Crystal; System; Functional; Remark; pKa (25 °C)
aqueous-phase conversion of [PtCl3(H2O)]⁻ to [PtCl3(OH)]²⁻ with release of H⁺; -; r2SCAN-D4/SMD//B3LYP-D4 with 12 explicit outer waters; "the same calculation in ωB97M-V/SMD missed its lab check; the method's mean absolute error on like measurements is 2.6 log units"; 7.5
the aqueous equilibrium [CdF3(H2O)2]⁻ ⇌ [CdF3(OH)]²⁻ + H2O + H⁺; -; LC-ωPBE-D3(BJ)/SMD//B3LYP-D4 with no outer waters and a literature proton hydration energy; "the same calculation in ωB97M-V/SMD missed its lab check; the method's mean absolute error on like measurements is 4.1 log units"; 13.9
aqueous-phase conversion of [Ag(C2H3N3)(H2O)2]⁺ to [Ag(C2H2N3)(H2O)] with release of H2O and H⁺; ligand, in any protonation state: 1,2,4-triazole; ωB97M-V/C-PCM//B3LYP-D4 with no outer waters and a literature proton hydration energy; the same calculation in ωB97M-V/SMD missed its lab check; 7.2
the aqueous equilibrium [MoO2(C3H3O4)(OH)(H2O)] ⇌ [MoO2(C3H2O4)(OH)(H2O)]⁻ + H⁺; ligand, in any protonation state: malonate; ωB97M-V/SMD//B3LYP-D4 with 12 explicit outer waters plus a DLPNO-CCSD(T) correction found without them; "the same calculation in ωB97M-V/SMD missed its lab check; the method's mean absolute error on like measurements is 1.9 log units"; 0.7